First-principles data

Calculations on Ru on Si's site at the 90° Shockley partial in Si [Fd-3m] (Burgers vector 1/6⟨112⟩, line along ⟨110⟩, glide plane (111), core structure: glide set, with the double-period reconstruction, one defect per 15.4 Å of line) with r²SCAN yield a distance from Ru to its nearest atom (in the bulk, charge 0) of 2.31 Å, a Löwdin charge of Ru (in the bulk, charge 0) of 0.07 e and a relaxation volume (in the bulk, charge 0) of -2.9 Å³.